Simulation summary

## bare cubic TaN(100), distorted, surface Ta atom (bonded to 5 N and H, and to C of the adsorbate; 0.7 Å below the adsorbate-free surface's top heavy atom) beside intact adsorbed Pt(MeCp)Me3, coverage 0.65 per nm²
r2SCAN ΔSCF on r2SCAN+rVV10 geometries results
remark: its lab check passed, but had no case like this; the thin slab distorts; the surface is metastable, as it has a lower form; partly dissociated, with a bond stretched by over 18%; the slab is probably too thin, so it may be 0.4 eV off; its calibration, in a metal, may not carry over
Ta 4f7/2 binding energy (referenced to the Fermi level, calibrated to one measured line): 24.04 eV

## Ta(110) (clean surface), surface Ta atom (bonded to 10 Ta, and to W and 2 Cl of the adsorbate; level with the adsorbate-free surface's top heavy atom) beside the adsorbed product of the step WCl4* → WCl3* + Cl* (earlier: WCl5 dissociates at its bond to Cl), surface coverage 0.81 nm⁻²
r2SCAN ΔSCF on r2SCAN+rVV10 geometries results
remark: its lab check passed, but had no case like this; the product may have lower forms
Ta 4f7/2 binding energy (referenced to the Fermi level, calibrated to one measured line): 22.12 eV
EB(Ta 4f7/2) − EB(substrate Ta 4f7/2): 0.56 eV
Ta 4f7/2 core-level shift excluding final-state screening, relative to the same line of the substrate: 0.51 eV
relaxation contribution to the Ta 4f7/2 chemical shift with respect to the substrate peak: 0.05 eV